{"formula": "GeSi9", "sg": "R3m", "case": "-1.5% biaxial strain in the (0001) plane", "xc": "LDA", "lattice strain Δd/d0 of the (0001) planes [%]": 0.705}
{"formula": "ErFeAu4", "sg": "Pmma", "xc": "PBE", "cell volume per atom [A^3/atom]": 19}
{"formula": "Nb3WC2", "sg": "Cm", "xc": "PET-OMat-S (machine-learned potential)", "lowest zone-centre optic mode frequency (negative when imaginary) [cm-1]": 129.5}
{"formula": "CaZrMoO6", "sg": "P312", "xc": "PBEsol", "lowest zone-centre optic mode frequency (negative when imaginary) [cm-1]": -55.34, "relative permittivity εr (electronic contribution, averaged over directions)": 4.902, "n_avg (long-wavelength limit, mean over directions)": 2.214, "birefringence (ne − no)": -0.416}
{"formula": "MgV2O6", "sg": "C2/m", "xc": "HSEsol", "calculated band-gap energy [eV]": 3.9}
{"formula": "W3Mo5N8", "sg": "Cm", "xc": "r2SCAN", "D(E) averaged from about 0.4 eV below to about 0.4 eV above EF [states/eV per atom]": 0.348}
{"formula": "CdZnMo2O8", "sg": "P2", "case": "+0.8% biaxial strain in the (100) plane", "xc": "PBE0@PBE", "calculated band-gap energy [eV]": 4.7}
{"formula": "double perovskite LiSr2ReO6", "sg": "Fm-3m", "case": "+3% uniaxial strain along [111]", "xc": "r2SCAN", "cell volume per atom [A^3/atom]": 12}
{"formula": "Al3As2Sb", "sg": "Cm", "xc": "HSE06@PBE", "calculated band-gap energy [eV]": 1.7}
{"formula": "Fe3GaO6", "sg": "R3", "case": "-0.5% biaxial strain in the (0001) plane", "xc": "PBE", "magnetic moment per atom [μ_B/atom]": 0.5}
{"formula": "LiInPI", "sg": "R3m", "case": "at 1 GPa", "xc": "PBEsol", "average electron effective mass [mₑ]": 0.40}
{"formula": "Sn3SiS4Se4", "sg": "P-3m1", "xc": "GLLB-SC", "average electron effective mass [mₑ]": 0.44}